Crystal, Space group, Case, Method, Remark, Result
Lu3Ga5O12, Ia-3d, interstitial O, HSE06, -, double donor level (2+/+) above Ev 0.22 eV; double donor level (2+/+) below Ec 4.99 eV; donor level (+/0) above Ev 0.92 eV; donor level (+/0) below Ec 4.28 eV; transition level (0/2−) above Ev 3.44 eV; transition level (0/2−) below Ec 1.77 eV
ErVO4, I41/amd, "(110) surface, ending in 2 O over ErV", r2SCAN, 4f levels left out, calculated band gap at the surface 2.97 eV
Cd3BeS4, I-42m, "S on Cd's site, site 2a at 0 0 0", DD-RSH-CAM, -, double acceptor level (−/2−) above Ev 2.44 eV; double acceptor level (−/2−) below Ec 0.81 eV
YPS4, "I4_1/acd, #142", "zirconium replacing yttrium, 8a site at (0, 0.25, 0.38)", r2SCAN with HSE06 band edges, -, donor level (+/0) above Ev 2.26 eV; donor level (+/0) below Ec 0.95 eV; acceptor level (0/−) above Ev 2.55 eV; acceptor level (0/−) below Ec 0.65 eV; transition level (−/3−) above Ev 2.89 eV; transition level (−/3−) below Ec 0.32 eV
K2ThSeS2, C2/m, Th vacancy, HSE06, -, transition level (2−/4−) above Ev 2.19 eV; transition level (2−/4−) below Ec 1.47 eV
zircon-type HfSiO4, -, phosphorus-boron pair (P_{Si}–B_{Si}), HSE06, -, double donor level (2+/+) above Ev 0.37 eV; double donor level (2+/+) below Ec 6.88 eV; donor level (+/0) above Ev 0.93 eV; donor level (+/0) below Ec 6.31 eV; transition level (0/2−) above Ev 5.97 eV; transition level (0/2−) below Ec 1.27 eV
(100)-oriented LiAsO3 surface, "C2/c, #15", "top layer a half-occupied layer of Li, then O, from the bulk band edges", r2SCAN, -, ionization energy 6.55 eV
(011)-oriented monoclinic WO2 surface, -, "top layer O, then O and W4O4, from the bulk band edges", r2SCAN+U, -, ionization energy 5.22 eV
InGaZnO4, "P2/m, #10", "vacancy-zinc pair (V_{Ga}–Zn_{Ga}), ordered arrangement of the alloy atoms", HSE06, Zn_Ga–v_Ga(-4) may not be converged; v_Ga can rearrange into a lower defect, "binding energy ((Zn_{Ga}-V_{Ga})′′′′ from Zn_{Ga}′ + V_{Ga}′′′, energy cost of separating the pair) -1.22 eV"
hexagonal La2O3, "P-3m1, #164", vacancy-strontium pair (V_{La}–Sr_{La}), HSE06, the host may rearrange around Sr_La–v_La(-2); the host may rearrange around v_La(-1), "binding energy ((Sr_{La}-V_{La})′′ from Sr_{La}′ + V_{La}′, energy cost of separating the pair) 0.22 eV"
kesterite Cu2BeSnSe4, -, lithium replacing beryllium, r2SCAN with HSE06 band edges, -, unpaired electron number in the q = 0 state 1; unpaired electron number in the q = -1 state 0.00
Na3SbO3, "I-43m, #217", magnesium replacing sodium, HSE06, further charges may be stable, donor level (+/0) above Ev 3.34 eV; donor level (+/0) below Ec 0.75 eV
(001)-oriented SrLa2Ta2N6 surface, "I4/mmm, #139", "top layer N, then La", r2SCAN, -, direction-averaged surface stress (tensile positive) 1.4 N/m
hexagonal GaN, -, scandium-cadmium pair (Sc_{Ga}–Cd_{Ga}), HSE06, shallow levels aren't counted, highest stable q 0 e; minimum stable charge -1 e
Y7Pt2Se2, Imm2, "(010) surface, ending in YSe2 over Y", r2SCAN, -, work function Φ 3.24 eV
LiCuO, "I4/mmm, #139", carbon replacing oxygen, r2SCAN with HSE06 band edges, -, luminescence band width at 300 K for capture of a hole by the defect with charge -1 0.27 eV